First-principles data

Compound & System & Functional & Remark & Result \\
\hline
amorphous In-Ga mixed oxide with a molar In-to-Ga ratio of 1:5 & O atom (of a hydroxyl; neighbours Ga at 1.83 Å (which has 4 O), Ga at 2.16 Å (4 O); H at 0.976 Å; 0.98 Å from the defect) at an O vacancy holding two H (charge +2; as one H on metal and a hydroxyl; the missing O was bonded to 3 Ga; nearest metals Ga at 2.0 Å, Ga at 2.2 Å, Ga at 2.6 Å, Ga at 3.2 Å and Ga at 3.4 Å) & r2SCAN ΔSCF & a learned potential made the glass; without the cell's charged background, about 0.2 eV higher per unit of positive charge & core-level O 1s binding-energy shift (relative to its element's mean in the defect-free film) 0.77 eV \\
α-quartz SiO$_{2}$ & Ir$_\text{Si}$ defect, charge +1, atom: O with 1 Si at 1.69 Å and 1 Ir at 1.81 Å, 1.8 Å from the defect & PBEsol ΔSCF on r2SCAN geometries & such values missed their lab check & core-level O 1s binding-energy shift (relative to the perfect crystal) 1.38 eV \\
amorphous InGaZnO4 of low density (4.75 g/cm³) & O atom (neighbours Ga at 1.80 Å (which has 3 O), Ga at 1.86 Å (4 O), Zn at 2.01 Å (4 O); 2.18 Å from the defect) at an O vacancy (charge +2; the missing O was bonded to 1 In, 1 Ga and 1 Zn; nearest metals Zn at 1.9 Å, In at 2.2 Å, Ga at 2.5 Å, Ga at 3.2 Å and Ga at 3.3 Å) & LAK ΔSCF on r2SCAN geometries & not checked against measurements; a learned potential made the glass; without the cell's charged background, about 0.2 eV higher per unit of positive charge & core-level O 1s binding-energy shift (relative to its element's mean in the defect-free film) 1.04 eV \\
Al$_{2}$O$_{3}$ on InGaZnO$_{4}$ (both amorphous) & O atom (bonded to 1 H at 0.99 Å, 1 Ga at 1.90 Å and 1 Zn at 1.99 Å; bonded to the added H; 2.2 Å into the amorphous InGaZnO4 from the interface) at a Ga vacancy with added 2 H (charge +1; 2.0 Å into the amorphous InGaZnO4 from the interface) in a stack & HSE06 ΔSCF & atoms' shifts narrowly missed their lab check; one small model of the interface; includes a wider rearrangement of the stack; a lower structure may be missing & core-level O 1s binding-energy shift (relative to the mean line inside the amorphous InGaZnO4 without the defect) 1.85 eV \\